Computed values

Q: What does r2SCAN+rVV10 give for the Pt monomer at an A step (square microfacet) on Mg(0001) (remark: the adatom is metastable, as it's lower once it enters or rearranges the surface)?
A: The distance to the nearest Mg atom at the step's foot is 2.50 Å and the magnitude of the Hirshfeld spin moment at the step's foot is 0.00 μ_B.